First-principles data

[PBEsol] HfVO₄ in Pmc2₁: volume = 17.4 Å³/atom
[r²SCAN] Au₃Cu₅ in Cmmm, Vac_Cu⁰ center (site 1 of 3), 32-atom simulation cell, Cu-rich chemical potentials: defect formation energy = 0.83 eV
[WC] Ti4AuZn in P4/mmm, W substituting for Ti (next to 8 Ti and 4 Zn), 1 in 16: DOS within ~0.4 eV of EF = 0.859 states/eV per atom
[r2SCAN+rVV10] HgCoC₄N₄Se₄ in I4̄, B_C center, x_B = 25% (remark: doubtful: it relaxed to a cell whose proportions differ from the given one's by over 8%): net spin magnetic moment per cell = 4 μ_B, largest local spin magnetic moment μ_spin = 2.623 μ_B
[HSE06] (0001)-oriented VIr₃ surface in P6₃/mmc, t_film = 8.6 Å: work function φ = 5.58 eV
[r²SCAN] (101)-oriented SrMnSb₂ surface in P4/nmm, t_film = 4.1 Å (remark: not the ground state): net magnetic moment μ = 1.01 μB per atom
[rMS-RPBEl] AlB2-type molybdenum diboride, Na_Mo center, 1 out of 18 (remark: doubtful: it includes the strain energy of another functional's geometry): substitutional energy = 0.89 eV
[PBEsol] TaNbW₂Co₁₂ in P3m1, Vac_W⁰ center (site 1 of 2), supercell size: 48 atoms, reference: pure elements: defect formation energy = 4.48 eV
[BEEF-vdW] (100)-oriented YPdBC surface in P4/nmm, t_film = 9.3 Å: work function φ = 3.92 eV
[PBEsol] MgZnGa₄O₈ in R3m, Vac_Ga⁰ center (6-fold site), supercell of 56 atoms: computed maximum gap around the Fermi energy = 2.052 eV [observed: undoped Zn0.5Mg0.5Ga2O4 (alloy, spinel, Fd-3m): band gap = 4.75 eV (single crystal)]
[GAM] Pd₁₂Au₃Sb in P4/mmm, Vac_Au⁰ center (site 1 of 2), supercell of 32 atoms: DOS within ~0.4 eV of EF = 1.035 states/eV per atom
[r²SCAN] MgZn₃SeTe₃ in Pmm2: GH = 22.83 GPa, isotropic Young's modulus in the Voigt–Reuss–Hill (VRH) scheme = 59.38 GPa, Poisson's ratio (Hill) = 0.300, polycrystalline longitudinal sound velocity = 3.974 km/s, speed of sound (shear waves, polycrystal) = 2.123 km/s, Debye temperature from elastic constants = 232.7 K